1. CdAl2Te2Se2 (P1): r2SCAN with spin–orbit coupling spin-splitting energy ΔE (VB) 0.00 meV, valence-band spin-splitting coefficient α 0.10 eV Å, spin splitting of the conduction band 0.00 meV, CB spin-splitting coefficient α 0.15 eV Å
2. PbSbSe2F (P4/nmm): r2SCAN with spin–orbit coupling spin-splitting energy ΔE (VB) 0.00 meV, valence-band spin-splitting coefficient α 0.00 eV Å, spin splitting of the conduction band 0.00 meV, CB spin-splitting coefficient α 0.00 eV Å
3. CdCl$_2$O$_2$PbSr (Cm): r2SCAN with spin–orbit coupling spin-splitting energy ΔE (VB) 5 meV, valence-band spin-splitting coefficient α 0.11 eV Å, spin splitting of the conduction band 82 meV
4. Br$_8$CdCs$_3$Rb$_3$ (R$\bar{3}$m): r2SCAN with spin–orbit coupling spin-splitting energy ΔE (VB) 0.00 meV, valence-band spin-splitting coefficient α 0.00 eV Å, spin splitting of the conduction band 0.00 meV, CB spin-splitting coefficient α 0.00 eV Å
5. Cl$_8$IrK$_3$Sn (Pmn2$_1$): r2SCAN with spin–orbit coupling spin-splitting energy ΔE (VB) 4 meV, valence-band spin-splitting coefficient α 0.06 eV Å, spin splitting of the conduction band 6 meV, CB spin-splitting coefficient α 0.10 eV Å
6. Cl$_6$K$_2$MgSr (P2$_1$/c): r2SCAN with spin–orbit coupling spin-splitting energy ΔE (VB) 0.00 meV, valence-band spin-splitting coefficient α 0.00 eV Å, spin splitting of the conduction band 0.00 meV, CB spin-splitting coefficient α 0.00 eV Å
7. H$_2$KNaS$_2$ (C2/m): r2SCAN with spin–orbit coupling spin-splitting energy ΔE (VB) 0.00 meV, valence-band spin-splitting coefficient α 0.00 eV Å, spin splitting of the conduction band 0.00 meV, CB spin-splitting coefficient α 0.00 eV Å
8. AlSiTe$_3$ (P$\bar{3}$1m): r2SCAN with spin–orbit coupling spin-splitting energy ΔE (VB) 0.00 meV, valence-band spin-splitting coefficient α 0.00 eV Å, spin splitting of the conduction band 0.00 meV, CB spin-splitting coefficient α 0.00 eV Å